{"compound": "cubic magnesium oxide", "space_group": "Fm-3m, no. 225", "system": "Sn-on-Mg substitution, charge +1, spin 1/2, about Oh symmetry, nucleus: Sn with 6 O at 2.18 Å, part of the defect and with the most spin", "method": "DD-PBE0 on HSE06 geometries", "remark": "this charge is never the stable one; the isotropic part lacks core polarization", "isotropic ¹¹⁹Sn hyperfine coupling a [MHz]": -25553, "axial ¹¹⁹Sn hyperfine coupling b (A∥ = a + 2b) [MHz]": 0.00}
{"compound": "hydrogen interstitial (H_i) in a-In-Ga-Zn-O with In:Ga:Zn = 3:1:1", "system": "mean over samples, Fermi level at the conduction band minimum, against ½H2", "method": "HSE06 (relaxed in HSE06)", "remark": "a learned potential made the glass; the activation energy is too high, to judge by measurements", "lowest formation energy plus long-range migration barrier (charge +1) [eV]": 0.03}
{"compound": "gas-phase adduct of Al(CH3)F2 with HF preceding protonolysis to AlF3 and CH4", "system": "singlet", "method": "ωB97X-D3(BJ)", "H-C distance (bond that the reaction forms) [Å]": 3.61, "H-C Mayer bond order (bond that the reaction forms)": 0.00}
{"compound": "diffusion of the Ir self-interstitial along the coincidence interface of IrAl(110) with Ta-terminated WC-type TaN(0001)", "system": "matched at 9:16 surface cells, rotated by 5.9°, TaN strained by -0.4% and -4.2%", "method": "RPBE", "remark": "the same calculation in r2SCAN missed its lab check; an idealized interface", "segregation energy from the same defect in bulk IrAl (negative if bound) [eV]": -2.94}
{"compound": "Y2Si2O7 (amorphous)", "system": "reaction Si-O + NH3 → Si-NH2 + H-O of one molecule with one Si-O bond, lowest found in a search over such bonds", "method": "rev-vdW-DF2 on r2SCAN+rVV10 geometries", "remark": "the same calculation in r2SCAN+rVV10 missed its lab check on reaction energies; a learned potential made the glass; the search is unsure in glasses with a metal", "reaction energy (from the free gas and the empty glass, negative if favourable) [eV]": 0.16}
{"compound": "ordered Hf0.5Zr0.5O2", "space_group": "Pc, no. 7", "system": "Hf-site vacancy next to a W-on-Hf substitution, polar orthorhombic phase, Hf and Zr in alternate (001) planes, charge -3, spin 1/2, about C1 symmetry, nucleus: Hf with 7 O at 2.07 to 2.21 Å, 3.75 Å from the atom with the most spin", "method": "HSE06", "remark": "hardly checked against measurements for such a metal; the isotropic part lacks core polarization", "isotropic ¹⁷⁷Hf hyperfine coupling a [MHz]": 2.73, "axial ¹⁷⁷Hf hyperfine coupling b (A∥ = a + 2b) [MHz]": 0.29}
{"compound": "3C-silicon carbide", "system": "Cr-on-Si substitution, 3C polytype, charge 0, spin 1, about Td symmetry, nucleus: Si with 4 C at 1.89 Å, 5.34 Å from the atom with the most spin, mean of 12 alike", "method": "PBEsol on HSE06 geometries", "remark": "the isotropic part lacks core polarization", "isotropic ²⁹Si hyperfine coupling a [MHz]": -0.64, "axial ²⁹Si hyperfine coupling b (A∥ = a + 2b) [MHz]": -0.09}
{"compound": "wurtzite gallium nitride", "space_group": "P63mc, no. 186", "system": "Si-on-Ga substitution next to a Ca-on-Ga substitution, charge +1, spin 1/2, about C1 symmetry, nucleus: Ga with 4 N at 1.92 to 1.96 Å, 1.96 Å from the atom with the most spin", "method": "HSE06", "remark": "the isotropic part lacks core polarization", "isotropic ⁶⁹Ga hyperfine coupling a [MHz]": -98.4, "axial ⁶⁹Ga hyperfine coupling b (A∥ = a + 2b) [MHz]": 1.42}
{"compound": "hydroxylated wurtzite ZnO(0001) (5.6 bridging OH/nm²)", "system": "C atom (bonded to 3 H and N; one of 2 alike) of intact adsorbed HNMe2, coverage 0.92 per nm²", "method": "r2SCAN on r2SCAN+rVV10 geometries", "remark": "the slab has an unscreened polarization field; a bond of the surface opens", "Bader charge of C (ground state) [e]": 0.30, "Bader charge of C (with the core hole, counting its charge) [e]": -0.79, "adsorbate's gain of Bader electrons with the core hole (which overstates the charge transfer)": 0.17}
{"compound": "amorphous Ga-Zn oxide (Ga:Zn = 1:5)", "system": "O atom (neighbours Zn at 1.94 Å (which has 4 O), Zn at 1.97 Å (4 O), Zn at 1.98 Å (4 O), Zn at 2.05 Å (3 O); 2.85 Å from the defect) at an O vacancy (charge 0; the missing O was bonded to 4 Zn; nearest metals Zn at 1.3 Å, Zn at 1.7 Å, Zn at 1.8 Å, Zn at 2.9 Å and Zn at 3.5 Å)", "method": "HSE06 on r2SCAN geometries", "remark": "such values missed their lab check; a learned potential made the glass", "quadrupole coupling C_Q of ¹⁷O [MHz]": 2.14, "field-gradient asymmetry η": 0.50}
{"compound": "gas-phase adduct of Ti(NH2)2Br2 with NH3 preceding protonolysis to Ti(NH2)3Br and HBr", "system": "singlet", "method": "ωB97X-D3(BJ)", "Ti-Br distance (bond that the reaction breaks) [Å]": 2.42, "Ti-Br Mayer bond order (bond that the reaction breaks)": 0.94, "H-N distance (bond that the reaction breaks) [Å]": 1.02, "H-N Mayer bond order (bond that the reaction breaks)": 0.96, "Ti-N distance (bond that the reaction forms) [Å]": 2.32, "Ti-N Mayer bond order (bond that the reaction forms)": 0.34}
{"compound": "hydroxylated m-ZrO2(-111) at a bridging OH coverage of 4.5 nm⁻²", "system": "C atom (bonded to H, 2 C and Hf; one of 2 alike) of intact adsorbed HfCp(NMe2)3, coverage 0.75 per nm²", "method": "r2SCAN ΔSCF on r2SCAN+rVV10 geometries", "remark": "not checked against measurements; partly dissociated, with a bond stretched by over 18%; at best metastable, as a reacted form is lower; a bond of the surface opens", "core-level C 1s binding-energy shift (relative to C bonded to H, 2 C and Hf in gaseous HfCp(NMe2)3) [eV]": -1.63, "initial-state part of the C 1s shift (relative to C bonded to H, 2 C and Hf in gaseous HfCp(NMe2)3) [eV]": -0.66, "final-state (screening) part of the C 1s shift (relative to C bonded to H, 2 C and Hf in gaseous HfCp(NMe2)3) [eV]": -0.97}
{"compound": "CoF2(110)", "system": "reaction Co* + 2 F* + 2 CH4(g) → Co vacancy + Co(CH3)2(g) + 2 HF(g) at a top Co atom (originally bonded to 5 F), 1.25 nm² cell", "method": "r2SCAN+rVV10", "remark": "this method missed its lab check on which materials etch", "overall reaction energy per atom removed [eV]": 7.44}
{"compound": "the gas-phase dissociative electron attachment e⁻ + S(OH)(OtBu) → S(OtBu)⁻ + OH", "method": "B2GP-PLYP-D3(BJ)//ωB97X-D3(BJ)", "remark": "not checked against measurements", "thermochemical threshold energy at 0 K [eV]": 1.46}
{"compound": "Al(CH3)2Cl on Al/Ni-terminated NiAl(110) with 2.4 dmap nm⁻² preadsorbed", "system": "1.64 nm² cell, dmap: 1-dimethylamino-2-propoxide", "method": "r2SCAN+rVV10//rev-vdW-DF2", "remark": "the same calculation in rev-vdW-DF2 missed its lab check on clean surfaces; the layer has a lower arrangement that the search missed", "adsorption energy (negative if bound) [eV]": -0.79}
{"compound": "monoclinic hafnium oxide", "system": "Si-on-Hf substitution next to a C-on-O substitution, on the O site with 4 Hf neighbours at a mean 2.20 Å, net spin 1 μB at charge +1 and 0 μB at charge 0", "method": "DD-r2SCAN", "remark": "it has rearranged away from the named sites; one charge is never the lowest (negative U); the host also self-traps holes; such values missed their lab check", "emission width at 0 K (hole capture at charge 0) [eV]": 0.55}
{"compound": "amorphous In-Ga-Zn-O (In:Ga:Zn = 10:1:1)", "system": "O atom (neighbours Ga at 1.85 Å (which has 4 O), In at 2.05 Å (4 O), In at 2.46 Å (6 O); 3.06 Å from the defect) at an O vacancy (charge +1; the missing O was bonded to 3 In; nearest metals In at 2.2 Å, In at 2.3 Å, In at 2.8 Å, Zn at 3.6 Å and In at 3.7 Å)", "method": "r2SCAN", "remark": "a learned potential made the glass; it may ionize in a larger cell; this form is never the stable one in HSE06", "net s spin on the atom (in its PAW sphere) [electrons]": 0.005, "net p spin on the atom (in its PAW sphere) [electrons]": 0.050}
{"compound": "the aqueous equilibrium [La(C3H3O4)(H2O)8]²⁺ ⇌ [La(C3H2O4)(H2O)8]⁺ + H⁺", "system": "ligand, in any protonation state: malonate", "method": "ωB97M-V/SMD//B3LYP-D4 with 12 explicit outer waters", "remark": "this method missed its lab check; the method's mean absolute error on like measurements is 1.6 log units", "pKa at 25 °C": -0.8, "standard Gibbs energy of reaction at 25 °C [kJ/mol]": -4.3}
{"compound": "amorphous In-Ga-Zn-O (In:Ga:Zn = 2:3:1)", "system": "O atom (bonded to 1 In and 2 Ga; 3.52 Å from the defect) at an O vacancy holding one H (charge -1; as H on metal; the missing O was bonded to 1 In and 2 Ga; nearest metals In at 1.8 Å, Ga at 1.8 Å, Ga at 2.4 Å, Zn at 2.8 Å and In at 2.9 Å)", "method": "r2SCAN", "remark": "such values missed their lab check; a learned potential made the glass; metals trap two of the electrons, and in HSE06 such forms are almost never as stable as charge +1", "quadrupole coupling C_Q of ¹⁷O [MHz]": 5.75, "field-gradient asymmetry η": 0.19}
{"compound": "As2Se3 (amorphous)", "system": "reaction Se-Se + H2 → Se-H + H-Se of one molecule with one Se-Se bond, at one 2.37 Å bond picked as typical, with the attacked Se bonded to 1 Se and 1 As, and the leaving Se to 1 Se and 1 As at an angle of 101° to the bond", "method": "r2SCAN on r2SCAN+rVV10 geometries", "remark": "the same calculation in r2SCAN+rVV10 missed its lab check on reaction energies; a learned potential made the glass", "reaction energy (from the free gas and the empty glass, negative if favourable) [eV]": 0.20}
{"compound": "reaction SiH3Cl* → SiH3* + Cl* on Ni/Si-terminated NiSi(111) precovered with 1.9 (Cp) per nm²", "system": "1.54 nm² cell", "method": "RPBE//rev-vdW-DF2", "remark": "an adsorbed state may be short-lived; the reactant is unbound in this method, so this means little", "activation barrier from the adsorbed reactant [eV]": 0.26}
{"compound": "clean Ru(0001)", "system": "band of the antisymmetric Si-Cl stretch of Cl bonded to Ru and Si (one mode per cell) at the reacting site after the step SiCl4 → SiCl3* + Cl*, 1.0 nm² cell", "method": "rev-vdW-DF2", "remark": "not checked against measurements; the product may have lower forms", "infrared intensity (per cell, field normal to the surface) [km/mol]": 0.0}
{"compound": "monoclinic ordered Sc0.125Al0.875N", "space_group": "Cm, no. 8", "system": "Ag-on-Al substitution, an ordered alloy, on the 2a site with 4 N neighbours at a mean 1.91 Å", "method": "DD-RSH-CAM", "distance from the Ag atom to its nearest neighbour, N (charge -1) [Å]": 2.15, "displacement of the Ag atom from the lattice site (charge -1) [Å]": 0.10, "distance from the Ag atom to its nearest neighbour, N (charge -2) [Å]": 2.26, "displacement of the Ag atom from the lattice site (charge -2) [Å]": 0.14}
{"compound": "wet-etch step in which H3PO4 in water breaks the Mo-O bond of the MoO3 cluster model MoO2(OH)-OMoO2OH", "system": "2 further explicit waters, etchant at 1 mol/L, a path on which the metal first binds the new group", "method": "LC-ωPBE-D3(BJ)/SMD//B3LYP-D4", "remark": "this method missed its lab check; a lower path may exist; the metal has fewer neighbors than in many solids, so may react far more easily than its film; the metal may hold too few waters; ωB97M-V's barriers on metals are below measured ones; forms with a further bridge, which can be much lower, were left out", "Gibbs energy barrier at 25 °C (largest rise from the reactants or any minimum reached first) [kJ/mol]": 31.3, "log10 of the Eyring rate per bond in s⁻¹ (25 °C, 1 mol/L of etchant)": 7.3}
{"compound": "NH2 overlayer on Ir(100)", "system": "1.19 nm² cell", "method": "rev-vdW-DF2", "mean formation energy per adsorbate (0.8 per nm², against NH3(g) and H2(g)) [eV]": -1.09, "mean formation energy per adsorbate (3.4 per nm², against NH3(g) and H2(g)) [eV]": -1.04, "mean formation energy per adsorbate (5.0 per nm², against NH3(g) and H2(g)) [eV]": -0.96, "mean formation energy per adsorbate (6.7 per nm², against NH3(g) and H2(g)) [eV]": -0.89, "mean formation energy per adsorbate (7.6 per nm², against NH3(g) and H2(g)) [eV]": -0.76, "mean formation energy per adsorbate (8.4 per nm², against NH3(g) and H2(g)) [eV]": -0.64}
{"compound": "a-InZnO (In:Zn = 1:2)", "system": "O atom (bonded to 2 In and 1 Zn; 3.94 Å from the defect) at an O vacancy (charge +2; the missing O was bonded to 2 In and 2 Zn; nearest metals Zn at 2.2 Å, In at 2.5 Å, In at 2.6 Å, Zn at 2.7 Å and Zn at 3.1 Å)", "method": "r2SCAN", "remark": "such values missed their lab check; a learned potential made the glass", "quadrupole coupling C_Q of ¹⁷O [MHz]": 3.36, "field-gradient asymmetry η": 0.14}
{"compound": "initially bare TiN(100), then modified (added H: 5.6 per nm²)", "system": "recoil ejection of NH2 from the surface, kick along the outward normal to the group NH2 as a whole, which has 2 N-Ti bonds to the surface and whose N lies 0.71 Å below the highest atom, 0.71 nm² cell at 0 K", "method": "RPBE on r2SCAN geometries", "remark": "not checked against measurements", "frozen-atom removal energy (to take neutral NH2 far away with every atom frozen) [eV]": 3.51}
{"compound": "the transition state of the gas-phase protolysis SiCl3F + HF → SiCl2F2 + HCl", "system": "singlet path", "method": "ωB97X-D3(BJ)", "magnitude of the imaginary frequency [cm-1]": 302, "total Hirshfeld charge on the first reactant's atoms [e]": -0.11}
{"compound": "gaseous SnCl2(NH3)", "system": "name: amminedichlorotin", "method": "G0W0@ωB97X-D3(BJ)//ωB97X-D3(BJ)", "remark": "not checked against measurements", "binding energy of occupied level 8 (counted from the highest, with levels of like energy grouped) [eV]": 18.6, "binding energy of occupied level 9 (counted from the highest, with levels of like energy grouped) [eV]": 23.8, "binding energy of occupied level 10 (counted from the highest, with levels of like energy grouped) [eV]": 29.6}
{"compound": "reaction CuI* + Al* → AlI* + Cu* on Al-terminated θ-CuAl2(001) precovered with 15.7 Al per nm²", "system": "1.46 nm² cell", "method": "RPBE//rev-vdW-DF2", "remark": "the surface itself rearranges; it may split as it lands; the barrier may be too low, as DFT didn't follow the whole path; DFT didn't follow the whole path", "activation barrier from the separately adsorbed reactants [eV]": 0.51}
{"compound": "a-InZnO (In:Zn = 5:1)", "system": "In atom (bonded to 5 O; to 6 O without the defect; 2.50 Å from the defect) at an O vacancy holding two H (charge +2; as one H on metal and a hydroxyl; the missing O was bonded to 2 In and 1 Zn; nearest metals Zn at 1.9 Å, In at 2.3 Å, In at 2.5 Å, Zn at 2.7 Å and In at 3.4 Å)", "method": "r2SCAN", "remark": "not checked against measurements; a learned potential made the glass; without the cell's charged background, about 0.2 eV higher per unit of positive charge; with the core hole its sign may differ", "initial-state In 1s binding-energy shift (relative to its element's mean in the defect-free film) [eV]": -0.07, "initial-state In 1s binding-energy shift (relative to the same atom without the defect) [eV]": 0.40}
{"compound": "gaseous Ru(chd)", "system": "name: (1,3-cyclohexadiene)ruthenium", "method": "binary-encounter-Bethe (BEB) theory on G0W0 levels//ωB97X-D3(BJ)", "remark": "not checked against measurements", "total electron-impact ionization cross section at 50 eV [Å²]": 25.2, "total electron-impact ionization cross section at 70 eV [Å²]": 25.9, "total electron-impact ionization cross section at 100 eV [Å²]": 24.8, "total electron-impact ionization cross section at 200 eV [Å²]": 19.4, "total electron-impact ionization cross section at 500 eV [Å²]": 11.2, "total electron-impact ionization cross section at 1000 eV [Å²]": 6.79}